Calculated properties

We ran r²SCAN on the Tm-Cu-Sn compound Tm3Cu4Sn4 [C2/m] and found that its CIELAB lightness L* is 76, its a* value is -2, its colour coordinate b* is -2 and its CIE 1976 a,b chroma is 2.
We ran r²SCAN on the Mg-Ag-Al compound Mg2Ag8Al [Immm] and found that its CIELAB lightness L* is 93, its a* value is -2, its colour coordinate b* is 13 and its CIE 1976 a,b chroma is 14.
When Sr4RhAg3 [Pmm2] is calculated with r²SCAN, the CIELAB lightness L* is 79, the a* value is -1, the colour coordinate b* is 4 and the CIE 1976 a,b chroma is 4.
When the Ca-Mg-Au-Ga compound CaMg2Au4Ga [R-3m] is calculated with r²SCAN, the CIELAB lightness L* is 86, the a* value is -1, the colour coordinate b* is -5 and the CIE 1976 a,b chroma is 5.
When HfNbGaC (hafnium niobium gallium carbide) [P-3m1] is calculated with r²SCAN, the CIELAB lightness L* is 76, the a* value is 2, the colour coordinate b* is -2 and the CIE 1976 a,b chroma is 3.
We ran r²SCAN on Y3BiS2 (yttrium bismuth sulfide) [P-3m1] and found that its CIELAB lightness L* is 68, its a* value is 14, its colour coordinate b* is 20 and its CIE 1976 a,b chroma is 24.
When YRuIrGe2 (yttrium ruthenium iridium germanide) [I-4m2] is calculated with r²SCAN, the CIELAB lightness L* is 72, the a* value is 0.00, the colour coordinate b* is 5 and the CIE 1976 a,b chroma is 5.
When the Zr-Rh-Sn compound ZrRhSn [P-62m] is calculated with r²SCAN, the CIELAB lightness L* is 78, the a* value is -1, the colour coordinate b* is 1 and the CIE 1976 a,b chroma is 1.
When BaPd3Sb2 (barium palladium antimonide) [C2/m] is calculated with r²SCAN, the CIELAB lightness L* is 70, the a* value is 1, the colour coordinate b* is 3 and the CIE 1976 a,b chroma is 3.
When HfTiIr [Imma] is calculated with r²SCAN, the CIELAB lightness L* is 78, the a* value is 4, the colour coordinate b* is 3 and the CIE 1976 a,b chroma is 5.
We ran r²SCAN on the Ta-Pd-Sn compound Ta2Pd9Sn [P4/mmm] and found that its CIELAB lightness L* is 83, its a* value is -2, its colour coordinate b* is 3 and its CIE 1976 a,b chroma is 3.
When Rh3GeBi2 [Cmc2_1] is calculated with r²SCAN, the CIELAB lightness L* is 77, the a* value is 2, the colour coordinate b* is 1 and the CIE 1976 a,b chroma is 2.